| Compound | Functional | Remark | Adatom-surface atom exchange rate per path at 25 °C [s⁻¹] | Adatom-surface atom exchange rate per path at 100 °C [s⁻¹] | Adatom-surface atom exchange rate per path at 250 °C [s⁻¹] | Adatom-surface atom exchange rate per path at 400 °C [s⁻¹] |
|---|---|---|---|---|---|---|
| a single Cu adatom on Cu(100) with Mo in a quarter of its top layer | transition-state theory on RPBE with PBEsol's prefactor | not checked against measurements; the added element's arrangement is assumed; the prefactor is assumed, and may be tenfold off | 7.0 | 1600 | 780000 | 2.4e+07 |